Simulation summary

trigonal Ga2Mg2Se5 (P-3m1) by r²SCAN+rVV10 -> abs(CQ) for Ga 25.7 MHz, max. NQR freq. (Ga) 12.8 MHz